Simulation summary

Task: estimate the r2SCAN+rVV10 with HSE06 band edges result for a film of TaON(11-1) on Ag2SiS3(001).
Answer: valence-band edge of TaON above that of Ag2SiS3 -1.14 eV and conduction-band edge of TaON above that of Ag2SiS3 -0.571 eV

Task: estimate the r2SCAN+rVV10 with HSE06 band edges result for a film of AlSb(110) on As2Te3(201).
Answer: valence-band edge of AlSb above that of As2Te3 0.343 eV and conduction-band edge of AlSb above that of As2Te3 1.23 eV